We ran r2SCAN+rVV10 on a surface O atom (bonded to Si, and to Al of the adsorbate; 0.3 Å below the adsorbate-free surface's top heavy atom) beside the adsorbed product of the step O-AlMe2* + H → O-AlMe(CH2)* + H2 (earlier: AlMe3 monomer binds at O-H and loses Me as CH4) on α-cristobalite SiO2(101) surface with 4.9 single silanol groups per nm² (surface coverage 0.61 nm⁻²) (remark: the product may have lower forms) and found that its bond length O-Si is 1.59 Å and its bond length O-Al (to the adsorbate) is 1.74 Å.